| compound | symmetry | method | result |
|---|---|---|---|
| Sc8RuAg2 | No. 12 | r2SCAN | minimum directional plasma frequency 0.81 eV; maximum directional plasma frequency ωp,max 1.12 eV; plasma frequency for light polarized along a 0.87 eV; plasma energy along the b direction 1.12 eV; plasma energy along the c direction 0.97 eV; square root of the Fermi-surface average of v_F² 1.76 10⁵ m/s |
| TiNb4Mo3 | No. 123 | r2SCAN | minimum directional plasma frequency 4.96 eV; maximum directional plasma frequency ωp,max 6.76 eV; plasma frequency for light polarized along a 6.76 eV; plasma energy along the b direction 6.76 eV; plasma energy along the c direction 4.96 eV; square root of the Fermi-surface average of v_F² 4.94 10⁵ m/s |
| Mn2Fe3Al4 | P-3m1 | r2SCAN | minimum directional plasma frequency 5.26 eV; maximum directional plasma frequency ωp,max 5.29 eV; plasma frequency for light polarized along a 5.26 eV; plasma energy along the b direction 5.26 eV; plasma energy along the c direction 5.29 eV; square root of the Fermi-surface average of v_F² 5.01 10⁵ m/s |
| Lu3NiGa5 | No. 189 | r2SCAN | minimum directional plasma frequency 3.01 eV; maximum directional plasma frequency ωp,max 3.12 eV; square root of the Fermi-surface average of v_F² 5.16 10⁵ m/s; ρλ 28.3 10⁻¹⁶ Ω m²; best-axis resistivity scaling figure of merit ρ0 × λ 25.3 10⁻¹⁶ Ω m²; ρλ along the worst axis 30.2 10⁻¹⁶ Ω m² |
| TiNb5C5 | Cm | r2SCAN | minimum directional plasma frequency 3.18 eV; maximum directional plasma frequency ωp,max 3.71 eV; plasma frequency for light polarized along a 3.28 eV; plasma energy along the b direction 3.44 eV; plasma energy along the c direction 3.46 eV; square root of the Fermi-surface average of v_F² 4.22 10⁵ m/s |
| Nb2Te | No. 12 | r2SCAN | minimum directional plasma frequency 1.90 eV; maximum directional plasma frequency ωp,max 2.31 eV; plasma frequency for light polarized along a 2.30 eV; plasma energy along the b direction 2.21 eV; plasma energy along the c direction 1.91 eV; square root of the Fermi-surface average of v_F² 2.65 10⁵ m/s |
| NbTe5 | No. 63 | r2SCAN | minimum directional plasma frequency 0.90 eV; maximum directional plasma frequency ωp,max 4.40 eV; plasma frequency for light polarized along a 3.58 eV; plasma energy along the b direction 0.90 eV; plasma energy along the c direction 4.40 eV; square root of the Fermi-surface average of v_F² 5.10 10⁵ m/s |
| Hf4InC2 | Cmcm | r2SCAN | minimum directional plasma frequency 2.88 eV; maximum directional plasma frequency ωp,max 4.69 eV; plasma frequency for light polarized along a 4.69 eV; plasma energy along the b direction 2.88 eV; plasma energy along the c direction 2.96 eV; square root of the Fermi-surface average of v_F² 4.53 10⁵ m/s |